Simulation summary

ScTaGa2 (space group Pmn21), on the lattice of ScTaSn2
functional: PBEsol
density of states within about 0.4 eV of the Fermi level: 0.833 states/eV per atom

ZrNbCN (space group P4mm), +3% uniaxial strain along [001], other dimensions held
functional: PW91
density of states within about 0.4 eV of the Fermi level: 0.400 states/eV per atom

Hf3Ta3Al2C4 (space group P3m1)
functional: r²SCAN+rVV10+SOC
density of states within about 0.4 eV of the Fermi level: 0.276 states/eV per atom

PtNi3Ge4 (space group Pmc2_1)
functional: PBEsol
density of states within about 0.4 eV of the Fermi level: 0.293 states/eV per atom

PdNi3Si8 (space group Cmmm)
functional: PBE
density of states within about 0.4 eV of the Fermi level: 0.310 states/eV per atom

ordered In1.5Al1.5N2Sb (space group P3m1)
functional: LDA
density of states within about 0.4 eV of the Fermi level: 0.201 states/eV per atom

CuAuAg6In4 (space group Cm)
functional: PBEsol
density of states within about 0.4 eV of the Fermi level: 0.291 states/eV per atom

NbSiCSn (space group Cm), in the GeSiCSn lattice
functional: r2SCAN
density of states within about 0.4 eV of the Fermi level: 0.409 states/eV per atom